Calculated properties

Q: What does r2SCAN give for BiK₃ [No. 225] (external pressure of 2 GPa)?
A: The conduction-band effective mass is 0.14 m_e.

Q: What does PBEsol give for Nb₇Zr [No. 10] ((100) plane strained biaxially by -2.25%)?
A: The volume is 18 Å^3/atom.

Task: estimate the HSE06@PBE result for In2GaAl3N6 [Cm] (+3% shear strain between [100] and [010]).
Answer: calculated energy gap 2.8 eV

Task: estimate the WC result for Ti₃NbHf₂C₆ [No. 12] ((001) plane strained biaxially by -1.2%).
Answer: density of electronic states g(E) within roughly 0.4 eV on either side of the Fermi level 0.214 states/eV per atom

Task: estimate the SevenNet-l3i5 (machine-learned potential) result for half-Heusler ScPtSb [F-43m].
Answer: volume 22 Å^3/atom

Q: What does PBE give for AuNa [No. 227]?
A: The mass density is 8.889 g cm⁻³, the mean nearest-neighbor separation is 2.988 Å, the unit cell dimension a is 6.901 Å and the average Au-site bond length (8 nearest neighbors) is 2.988 Å.

Q: What does LDA (VWN) give for Ga₂Fe₆C [No. 123]?
A: The density of electronic states g(E) within roughly 0.2 eV on either side of the Fermi level is 0.873 states/eV per atom, the DOS spin polarization near E_F is -51.45 % and the largest on-site spin moment is 2.107 Bohr magnetons.

Q: What does PBE+D4 give for In2GaAlN4 [P21] (+4.5% shear strain between [100] and [010])?
A: The calculated lowest direct band-gap energy E_dir is 0.813 eV.

Q: What does HSE06 give for AlGa₅As₆ [No. 156]?
A: The calculated energy gap is 1.5 eV.

Q: What does rev-vdW-DF2 give for SiAs₂CSe₅ [No. 156] (at the lattice parameters of GeAs₂CSe₅) (remark: doubtful)?
A: The density of electronic states g(E) within roughly 0.2 eV on either side of the Fermi level is 0.278 states/eV per atom.

Q: What does HSE06@PBE give for AlBP₂ [No. 156] ((0001) biaxial strain, ε_∥ = +2%, ε_⊥ = 0)?
A: The calculated energy gap is 1.5 eV.

Task: estimate the PET-MAD-S 1.6 (machine-learned potential) result for AlBN₂ [No. 160] ((0001) plane strained biaxially by -1%).
Answer: volume 8 Å^3/atom